{"formula": "Mo6 S8 Zr1", "sg": "#148", "xc": "r2SCAN", "distance to the next valence band [eV]": 0.37}
{"formula": "Ge4 In1 Ir2 Y4", "sg": "#12", "xc": "r2SCAN", "states at the Fermi level per eV per atom of its element (Y 4d)": 0.61, "states at the Fermi level per eV per atom of its element (Ir 5d)": 0.76, "states at the Fermi level per eV per atom of its element (In 5s)": 0.028, "states at the Fermi level per eV per atom of its element (In 5p)": 0.33, "states at the Fermi level per eV per atom of its element (Ge 4s)": 0.020, "states at the Fermi level per eV per atom of its element (Ge 4p)": 0.25}
{"formula": "Al3 Ge1 Ru4", "sg": "#47", "xc": "r2SCAN", "elastic constant (C11) [GPa]": 374, "elastic constant (C12) [GPa]": 155, "elastic constant (C13) [GPa]": 157, "elastic constant (C22) [GPa]": 387, "elastic constant (C23) [GPa]": 138, "elastic constant (C33) [GPa]": 390}
{"formula": "Na2PbVCl8", "sg": "P2/m", "xc": "r²SCAN+U+rVV10", "sizes of spin moments (with spin-orbit coupling, V) [μB]": 1.57}
{"formula": "Co1 Ni1 Ti2", "sg": "#38", "xc": "r2SCAN", "plasma frequency [eV]": 3.24, "rms Fermi velocity [×10⁵ m/s]": 2.59, "resistivity times mean free path [×10⁻¹⁶ Ω m²]": 13.0, "lowest plasma frequency [eV]": 2.89, "highest plasma frequency [eV]": 3.65, "resistivity times mean free path along best axis [×10⁻¹⁶ Ω m²]": 10.9}
{"formula": "C2H6N2O", "sg": "P21/c", "xc": "r²SCAN+rVV10", "calculated least direct gap [eV]": 5.66}
{"formula": "C17H12F3NO2", "sg": "#2", "xc": "HSE06", "calculated band gap [eV]": 3.85}
{"formula": "C11H24N2O4", "sg": "#1", "xc": "r²SCAN+rVV10", "nearest neighbours (H–N) [Å]": 1.03, "nearest neighbours (C–H) [Å]": 1.09, "nearest neighbours (C–O) [Å]": 1.26}